Calculated properties

Compound; Case; Method; Result
gaseous AlH3(SMe2); -; PBE0-D3(BJ); "shortest center-to-ligand Al-H distance 1.597 angstrom; longest aluminum-hydrogen distance from centre to ligand 1.607 angstrom; d_Al-S (central atom-ligand bond) 2.438 angstrom; IAO atomic charge at the Al center 0.42 e; Bader partial charge on the Al centre 2.23 e"
gaseous AlH3(OH2); -; PBE0-D3(BJ); "shortest center-to-ligand Al-H distance 1.590 angstrom; longest aluminum-hydrogen distance from centre to ligand 1.601 angstrom; d_Al-O (central atom-ligand bond) 2.033 angstrom; IAO atomic charge at the Al center 0.60 e; Bader partial charge on the Al centre 2.28 e"
gaseous AlH2(CF3)⁺; doublet, rearranged, cation of: dihydrido(trifluoromethyl)aluminium; ωB97X-D3(BJ); "minimum internuclear distance r_min(Al–H) 1.546 angstrom; distance between the aluminum and carbon atoms 3.112 angstrom"
gaseous AlH2Cl⁺; doublet, cation of: chlorodihydridoaluminium; ωB97X-D3(BJ); "min. Al-H distance (centre to ligand) 1.549 angstrom; center-to-ligand d_max(Al–H) 2.069 angstrom; distance between the aluminum and chlorine atoms 2.011 angstrom; Cl-Al-H bond angle (min.) 93 °; largest chlorine–aluminum–hydrogen bond angle 164 °; hydrogen–aluminum–hydrogen angle 102 °"